Computed values

| Formula | Space group | System | Theory | Remark | Result |
|---|---|---|---|---|---|
| tungsten molybdenum germanide (WMoGe4) | Cmmm | (010) facet, 4.1 Å slab | r²SCAN | - | vacuum work function 4.59 eV |
| Zn3AsCl3 | Pm | Ge substituting for As, 1 in 4 | HSE06 | doubtful: a hybrid seldom loses a moment, so this one has probably kept a false state from its start | theoretical largest eigenvalue gap in the neighborhood of the Fermi level 0.957 eV; theoretical HOMO-LUMO gap 0.000 eV; total spin magnetic moment of the cell 0.000 μB; maximum local spin moment 0.000 μB |
| Ta-Mo compound TaMo4 | I4/mmm | W_Mo (8-fold site), on 1 of 20 sublattice sites | PET-OMat-S (machine-learned potential) | - | substitution energy E_sub -0.03 eV |
| Hf-Pd-In compound HfPd2In | P4/mmm | (110) facet, 9.5 Å slab | BEEF-vdW | doubtful: it includes the strain energy of another functional's geometry | E_surf 1.10 J m⁻² |
| MnCo3Ga4 | P4/mmm | - | PBEsol+SOC | - | DOS near EF (about ±0.2 eV) 0.441 states/eV per atom; maximum local spin moment 2.369 μB; magnitude of the largest atomic orbital magnetic moment 0.012 μB |
| Al5P4Sb | I-4 | C_P, on 1 of 16 sublattice sites | HSE06 | - | theoretical largest eigenvalue gap in the neighborhood of the Fermi level 1.864 eV; theoretical HOMO-LUMO gap 0.000 eV |
| Sr2GeO4 | Fddd | (010) surface, 7.8 Å film | HISS | - | theoretical band gap 4.73 eV |
| magnesium lanthanum iridium silicide (MgLa2Ir4Si3) | C222 | Ni_Ir (site 2 of 3), on 1 of 12 sublattice sites | HSE06 | - | DOS near EF (about ±0.4 eV) 0.459 states/eV per atom |
| aluminum nitride (AlN) | F-43m | Sb_Al, on 1 of 27 sublattice sites | PBEsol | - | substitution energy E_sub 7.05 eV |
| half-Heusler NbCoGe | - | - | PBEsol+DMFT | - | highest long-lived on-site d-electron moment in the paramagnetic (PM) phase 0.039 μB; highest instantaneous on-site magnetic moment of the d electrons 1.719 μB |
| LaCu4Ga | F-43m | Au substituting for Cu, 1 in 16 | HSE06 | - | substitution energy E_sub -0.50 eV |
| Sc-Ru-Co compound Sc2RuCo | P4/mmm | (110) facet, 6.6 Å slab | HSE06 | - | DOS near EF (about ±0.2 eV) 0.697 states/eV per atom |